DFT results

Crystal & Space group & Case & Method & Remark & Calculated smallest direct gap [eV] \\
\hline
C3 Te8 & P-1, triclinic & - & HSE06+D3 & - & 1.250 \\
C26H10N4Se4 & P-1 & - & rVV10 & - & 0.345 \\
Mo2 Se4 Te2 Zr1 & Cm, monoclinic & -1.5% biaxial strain in the (010) plane & LDA & doubtful: the gap is so narrow that the bands may be crossed or inverted & 0.216 \\
Ge1 Li2 S4 Sn1 & Cm, monoclinic & -0.5% biaxial strain in the (100) plane & PBEsol & - & 1.942 \\